DFT results

* Bi5Cu4S10 (C2/m, No. 12), structure optimized with r2SCAN, axes chosen so that a > c > b: r2SCAN+SOC average Fermi velocity 2.31 ×10⁵ m/s
* gaseous SnMe3(OiPr), name: isopropoxotrimethyltin: ωB97M-V without VV10//ωB97X-D3(BJ) molecular dipole moment 1.81 D
* amorphous In-Ga-Zn oxide (In:Ga:Zn = 10:1:1), O atom (bonded to 3 In and 1 Ga; 2.83 Å from the defect) (the higher in coupling of 2 such) at an O vacancy holding one H (charge +1; as H on metal; the missing O was bonded to 4 In; nearest metals In at 2.0 Å, In at 2.3 Å, In at 2.6 Å, In at 2.7 Å and Ga at 3.4 Å): LAK on r2SCAN geometries (remark: such values missed their lab check; a learned potential made the glass) ¹⁷O quadrupole coupling constant (C_Q) 2.80 MHz
* aqueous [VOCl2(OH)2]²⁻, trigonal bipyramidal, doublet: B3LYP-D4/C-PCM with no outer waters shortest vanadium–chlorine bond length 2.461 Å, longest V–Cl bond distance 2.466 Å, length of the terminal V–oxo bond 1.621 Å, V–O(hydroxo) bond length 1.903 Å
* an extra Cu atom in amorphous AlN, charge +1, Fermi level at mid-gap, mean over cells' lowest sites: DD-PBE0 on r2SCAN geometries (remark: not checked against measurements; a learned potential made the glass) solution energy relative to a free copper atom -2.41 eV
* AlN in the B4 (wurtzite) structure, (0001)-oriented film at 0% epitaxial strain, biaxial, uniform switching through the hexagonal layered (h-BN-type) phase: r2SCAN (remark: not checked against measurements) ferroelectric switching energy barrier 440.3 meV per formula unit
* dipolar dissociation (DD) channel e⁻ + SnFBr → F⁻ + [SnBr]⁺ + e⁻ (gas phase): CCSD(T)//ωB97X-D3(BJ) (remark: not checked against measurements) 0 K thermochemical threshold energy 8.81 eV
* amorphous Si28B24N54C8H10 cell representing SiBCN with 8 at.% H, reaction B-C + H2 → B-H + H-C of one molecule with one B-C bond, cleavage of one 1.64 Å bond selected for a low-lying TS, attacked B coordinated to 1 N and 2 C, departing C to 2 B and 2 Si at 91°, 117° and 121° relative to the cleaved bond: r2SCAN+rVV10 (remark: this method missed its lab check on reaction energies; the glass is a bond-switching model; this glass's gap and easiest reactions may be those of defects) energy change on reaction, starting from the free gas and the gas-free glass (negative when favoured) -1.12 eV
* pair of neutral B and Y atoms in vacuum, putative electronic ground state: scalar-relativistic r2SCAN energy of the highest occupied orbital at an internuclear distance of 0.4 Å -3.81 eV, energy of the highest occupied orbital at an internuclear distance of 0.45 Å -3.81 eV, energy of the highest occupied orbital at an internuclear distance of 0.5 Å -3.92 eV, energy of the highest occupied orbital at an internuclear distance of 0.6 Å -4.52 eV, energy of the highest occupied orbital at an internuclear distance of 0.7 Å -5.21 eV, energy of the highest occupied orbital at an internuclear distance of 0.8 Å -5.41 eV
* excess Al atom in non-crystalline Ta3N5, charge +3 e, most stable site in each amorphous cell, cell-averaged: r2SCAN (remark: this method missed its lab check; a learned potential made the glass) nearest-neighbour distance from Al 1.90 Å
* LiSnS2 (R-3m, No. 166), r²SCAN geometry: r2SCAN+SOC + Boltzmann transport with a constant mean free path (remark: the same calculation in r2SCAN missed its lab check; the lattice has imaginary phonons at 295 K in one or more functionals; the mean Hall coefficient's sign depends on the scattering that is assumed) weak-field ordinary Hall coefficient at 295 K with the magnetic field along the a axis 1.59 ×10⁻¹⁰ m³/C, low-field ordinary Hall coefficient RH at 295 K for B ∥ c -3.11 ×10⁻¹⁰ m³/C, ordinary RH at 295 K (low-field limit, directional average, negative if electron-like) 0.021 ×10⁻¹⁰ m³/C
* gaseous W(O)Me2, name: dimethyloxotungsten: PBE0-D3(BJ)//ωB97X-D3(BJ) (remark: not checked against measurements; a ground state's spin is unsure) vertical ionization potential 8.36 eV, ionization energy (adiabatic) 7.31 eV, VEA 0.93 eV, EA_ad 0.97 eV
* In-Ga-Zn oxide (amorphous, 1:1:4 metal atomic ratio), In atom (with a share of the trapped electrons; neighbours O at 2.10, 2.12, 2.13, 2.28 and 2.44 Å; nearest metal In at 3.20 Å; 2.17 Å from the defect) at an O vacancy (charge 0; the missing O was bonded to 2 In and 2 Zn; nearest metals In at 1.8 Å, In at 2.2 Å, Zn at 2.4 Å, Zn at 3.0 Å and Zn at 3.4 Å): r2SCAN (remark: such values missed their lab check, which had only other elements; a learned potential made the glass; it may ionize in a larger cell) ¹¹⁵In quadrupole coupling C_Q (eQV_zz/h) 221 MHz, asymmetry parameter η of the electric field gradient tensor 0.67
* 4H-SiC (P6_3mc, No. 186), complex of a substitutional Ga impurity at the Si site and a C vacancy, Si at the h site, C at the k site, total moment 1 μB for q = 0 and 0 μB for q = -1, metastable geometry for q = 0: DD-r2SCAN (-/0) acceptor level above the valence band 2.67 eV, (-/0) acceptor level below the conduction band 0.83 eV
* rhombohedral MoS2, B interstitial: DD-RSH-CAM (remark: a lower state may be missing; this method missed its lab check) q_max (stable charge states) 1 e, lowest stable net charge -1 e
* Mo–(CH3)3CN bond cleavage in Mo((CH3)3CN)Cl2*, yielding MoCl2* and (CH3)3CN*, on Mo(110): RPBE//rev-vdW-DF2 (remark: a bond is so stretched that an adsorbate may be little more than its pieces) energy barrier for the surface reaction from the adsorbed initial state 0.57 eV